Calculated properties

Task: estimate the PBEsol result for a neutral O vacancy in Ba3LaIr2O9 in P63/mmc (O-rich).
Answer: E_f 3.08 eV

Q: What does r²SCAN+rVV10 give for orthorhombic KGaTe in Cmcm?
A: The volume is 31.8 Å3/atom.

Q: What does PBEsol give for ZnSiBiSb in R3m?
A: The magnetic moment per atom is 0.00 Bohr magnetons per atom.

Task: estimate the r2SCAN result for CsPrZnTe3 in Cmcm (remark: 4f moments left out).
Answer: magnetic moment per atom 0.00 Bohr magnetons per atom